DFT results

| Formula | System | Functional | Remark | Mean bond length ⟨r⟩ of the stretching bonds [angstrom] |
|---|---|---|---|---|
| α-cristobalite SiO2(101) surface with 4.9 single silanol groups per nm² | band of the Si-O stretch of OH bonded to Si (mixed with the motion of the slab's own bonds; bend of OH bonded to Si; the lower in wavenumber of 2 such; one mode per cell) at the reacting site after the step O-HfI3* + H → O-HfI2* + HI (earlier: HfI4 binds at O-H and loses I as HI), computational cell 1.6 nm² in area | rev-vdW-DF2 | the product may have lower forms | 1.654 |